First-principles data

* bare Ru(0001), Hf atom (bonded to 4 F, and to Ru of the surface) of intact adsorbed HfF4, coverage 0.99 per nm²: RPBE ΔSCF on r²SCAN+rVV10 geometries (remark: not checked against measurements; less sure for a transition metal in a compound) Hf 4f7/2 binding energy shift relative to Hf bonded to 4 F in gas-phase HfF4, with the work function of the adsorbate-free surface added -4.27 eV
* clean α-Al2O3(0001), Si atom (bonded to O and 3 C) of intact adsorbed SiMe3(OMe), coverage 0.73 × 10¹⁴ cm⁻²: HSE06 ΔSCF on r²SCAN+rVV10 geometries (remark: its lab check passed, but had no case like this; at best metastable, as a reacted form is lower) Si 2p3/2 binding energy (referenced to the vacuum level of the adsorbate-free surface, calibrated to one measured line) 106.82 eV
* isolated neutral Tc–In diatomic system, lowest-lying state found, central collision (b = 0), energy in the centre-of-mass frame: scalar-relativistic Hartree-Fock (remark: not checked against measurements) distance of closest approach r_0 at E = 1 eV 2.395 Å, distance of closest approach r_0 at E = 3 eV 2.114 Å, distance of closest approach r_0 at E = 10 eV 1.816 Å, distance of closest approach r_0 at E = 30 eV 1.538 Å, distance of closest approach r_0 at E = 100 eV 1.215 Å, distance of closest approach r_0 at E = 300 eV 0.943 Å
* bare NiAl(110), recoil ejection of Al from the surface, kick along the outward normal to the Al atom, which has 6 Al-Ni and 4 Al-Al bonds to the surface and is outermost, 0.92 nm² cell at 0 K, one trajectory after a recoil of 6.623 eV: r²SCAN molecular dynamics vertical rise Δz of Al at 7.91 fs 0.54 Å, vertical rise Δz of Al at 16.28 fs 1.07 Å, vertical rise Δz of Al at 23.92 fs 1.52 Å, vertical rise Δz of Al at 34.25 fs 2.05 Å, vertical rise Δz of Al at 46.12 fs 2.59 Å, vertical rise Δz of Al at 57.36 fs 3.03 Å